Simulation summary

Formula & Symmetry & Theory & Remark & Relative energy E_rel (reference: Imma structure) [meV atom⁻¹] \\
\hline
VRe & Pm-3m & HSE06 & doubtful: it includes the strain energy of another functional's geometry & -48.66 \\